Crystal  Symmetry  Case  Method  Remark  Result
3C-SiC  F-43m  Mg substitutional on Si (Mg_Si), 3C polytype, charge +1, spin 3/2, about Td symmetry, nucleus: C with 3 Si at 1.86 Å and 1 Mg at 2.13 Å, with the most spin, mean of 4 alike  r2SCAN on HSE06 geometries  in a test radical the isotropic part was over 25% off the all-electron value  carbon-13 contact hyperfine coupling 21.5 MHz; dipolar part of the ¹³C hyperfine interaction, (A∥ − A_iso)/2 13.8 MHz
outward diffusion of O at the Ru(0001) surface  -  the most weakly bound atom of an adsorbed layer of 15.7 O atoms/nm² (9 per cell), with the others left on the surface, from its most stable site up to 2.15 Å deep to that on the surface  r2SCAN+rVV10 + harmonic transition-state theory on rescaled rev-vdW-DF2 geometries and vibrations  not checked against measurements  decadic logarithm of the 200 °C rate coefficient in s⁻¹ -15.2; decadic logarithm of the 300 °C rate coefficient in s⁻¹ -10.2; decadic logarithm of the 400 °C rate coefficient in s⁻¹ -6.8
hydroxylated monoclinic HfO2(-111), with 2.3 terminal OH and 2.3 bridging OH per nm²  -  reaction O-H* + InCp → O-In* + CpH (first ligand exchange), 1.31 nm² cell  HSE06-D3(BJ)//r2SCAN+rVV10  not checked against measurements; other bonds change too  energy of the separated products relative to the separated reactants 0.01 eV; reaction energy from isolated reactants to adsorbed products (before desorption) -0.66 eV; desorption energy of the gas-phase product 0.67 eV
rutile TiO2  P42/mnm  interstitial H atom adjacent to a Mg substitutional on Ti (H_i–Mg_Ti), charge -1, C1 symmetry  RPBE at r2SCAN's lattice  the perfect host has unstable modes in r2SCAN  H–O bond length at the defect 0.981 angstrom; d(H···O) from the defect H to the closest acceptor it faces 2.055 angstrom